Crystal; Symmetry; Functional; Magnetic moment [μB per atom]
HfMn3Ga8; P3m1; WC; 0.9